Computed values

crystal, space group, system, theory, remark, electron affinity [eV]
CuAlSe2, R3m, "(11-20) surface, 7.9 Å film", DFT (r2SCAN), -, 3.96
HfTl2Se3, P2_1/m, "(010) face, 7.9 Å thick film", hybrid DFT (HSE06), -, 3.15
RbH2OF, Pnma, "(010) face, 8.3 Å thick film", DFT (r2SCAN), -, 0.79
Al2YbSi2, P-3m1, "(11-20) face, 8.3 Å thick film", MS-PBEl, 4f levels left out, 3.46